Calculated properties

Within r²SCAN, CuAuSn6 [C2/m, #12] is found to have a ρ × λ (worst axis) of 23.3 ×10⁻¹⁶ Ω m².

CrFeGe2 [P21, #4] was studied in r²SCAN, where its ρ × λ (worst axis) equals 39.2 ×10⁻¹⁶ Ω m² and its spin polarization of the current equals -87 %.